{"compound": "clean Ru(0001)", "system": "C atom (in CO; bonded to O, and to Ru of the surface) of reacted COS (split into CO (on Ru) and S (on Ru)), coverage 0.99 per nm²", "method": "PBEsol ΔSCF on r2SCAN+rVV10 geometries", "remark": "its lab check passed, but had no case like this; other products may be lower", "carbon 1s electron binding energy below the Fermi level after calibration against a single experimental peak [eV]": 285.64}
{"compound": "α-cristobalite SiO2(101) with 4.9 Q³ silanols/nm²", "system": "C atom (in a molecule with no bond to the surface; bonded to 2 H, N and C; one of 2 alike) of intact adsorbed trimethyl(pyrrolidino)silane, coverage 0.61 per nm²", "method": "r2SCAN ΔSCF on r2SCAN+rVV10 geometries", "remark": "its lab check passed, but had no case like this", "BE(C 1s) relative to E_vac of the surface prior to adsorption (single-line experimental calibration) [eV]": 291.21}
{"compound": "clean Mo(110)", "system": "C atom (bonded to 2 H, O and C; one of 4 alike) of intact adsorbed Si(OEt)4, coverage 0.89 per nm²", "method": "PBEsol ΔSCF on r2SCAN+rVV10 geometries", "remark": "its lab check passed, but had no case like this; partly dissociated, with a bond stretched by over 18%", "carbon 1s electron binding energy below the Fermi level after calibration against a single experimental peak [eV]": 286.34}